Calculations on the (11-20) surface of AlBN₂ (R3m, no. 160) (8.5 Å thick layer) with rev-vdW-DF2 yield an ionization potential of 5.26 eV.
Calculations on the (10-10) surface of wurtzite aluminum nitride (10.8 Å thick layer) with PBEsol yield an EA of 3.07 eV. Experiment gives AlN (wurtzite, P63mc) an electron affinity of 1.9 eV (298 K).